Calculated properties

Q: What does ωB97M-V//ωB97X-D3(BJ) give for the gas-phase dissociation Cu(acac)(PMe3) → Cu(acac) + PMe3 (acac: acetylacetonato) (remark: not checked against measurements)?
A: The BDE at 0 K is 1.73 eV.

Q: What does ωB97M-V//ωB97X-D3(BJ) give for the gas-phase dissociation AlCl2(hmds) → AlCl(hmds) + Cl (hmds: bis(trimethylsilyl)amido) (remark: not checked against measurements)?
A: The BDE at 0 K is 5.24 eV.

Task: estimate the PBE0-D3(BJ)//ωB97X-D3(BJ) result for Nb–tBu bond cleavage in gaseous Nb(tBu)Cl4 to form NbCl4 and tBu (remark: not checked against measurements).
Answer: BDE at 0 K 1.10 eV

Task: estimate the r²SCAN-D4//ωB97X-D3(BJ) result for the gas-phase bond fission of YCl2(NiPr2) yielding YCl(NiPr2) + Cl (remark: not checked against measurements).
Answer: BDE at 0 K 5.42 eV

Q: What does PBE0-D3(BJ)//ωB97X-D3(BJ) give for the gas-phase dissociation Sc(NMe2)3 → Sc(NMe2)2 + NMe2 (remark: not checked against measurements)?
A: The BDE at 0 K is 3.56 eV.

Q: What does B2GP-PLYP-D3(BJ)//ωB97X-D3(BJ) give for the gas-phase dissociation CoCp(NCMe) → Co(NCMe) + Cp (NCMe: acetonitrile) (remark: not checked against measurements; a ground state's spin is unsure; spin-contaminated)?
A: The BDE at 0 K is 3.30 eV.

Task: estimate the B2GP-PLYP-D3(BJ)//ωB97X-D3(BJ) result for the gas-phase dissociation SeMe(tBu) → Se(tBu) + CH3 (remark: not checked against measurements).
Answer: BDE at 0 K 2.58 eV

Task: estimate the CCSD(T)//ωB97X-D3(BJ) result for the gas-phase dissociation Cu(allyl)2 → Cu(allyl) + allyl (remark: not checked against measurements).
Answer: BDE at 0 K 1.68 eV

Task: estimate the ωB97M-V//ωB97X-D3(BJ) result for cleavage of the WF6–O(THF) dative bond in gas-phase WF6(thf), giving WF6 + THF (thf: tetrahydrofuran) (remark: not checked against measurements).
Answer: BDE at 0 K 0.28 eV

Q: What does PBE0-D3(BJ)//ωB97X-D3(BJ) give for the gas-phase dissociation AsH(OiPr)2 → AsH(OiPr) + OiPr (remark: not checked against measurements)?
A: The BDE at 0 K is 2.99 eV.

Q: What does B2GP-PLYP-D3(BJ)//ωB97X-D3(BJ) give for the gas-phase dissociation CoH(iPr-amd) → Co(iPr-amd) + H (iPr-amd: N,N'-diisopropylacetamidinato) (remark: not checked against measurements; spin-contaminated; an electronic state is unsure)?
A: The BDE at 0 K is 3.42 eV.

Q: What does B2GP-PLYP-D3(BJ)//ωB97X-D3(BJ) give for the gas-phase dissociation Hf(NHtBu)(OMe)3 → Hf(NHtBu)(OMe)2 + OCH3 (remark: not checked against measurements)?
A: The BDE at 0 K is 5.21 eV.

Q: What does PBE0-D3(BJ)//ωB97X-D3(BJ) give for the gas-phase dissociation Ge(OH)(iPr-amd) → Ge(iPr-amd) + OH (iPr-amd: N,N'-diisopropylacetamidinato) (remark: not checked against measurements)?
A: The BDE at 0 K is 3.97 eV.

Q: What does ωB97M-V//ωB97X-D3(BJ) give for the gas-phase dissociation Se(NH2)(NEt2) → Se(NH2) + NEt2 (remark: not checked against measurements)?
A: The BDE at 0 K is 1.88 eV.

Q: What does CCSD(T)//ωB97X-D3(BJ) give for the gas-phase dissociation Pt(O2CH)2 → Pt(O2CH) + O2CH (remark: not checked against measurements)?
A: The BDE at 0 K is 4.93 eV.

Task: estimate the ωB97M-V//ωB97X-D3(BJ) result for the gas-phase dissociation ScH(iPr)2 → Sc(iPr)2 + H (remark: not checked against measurements).
Answer: BDE at 0 K 3.33 eV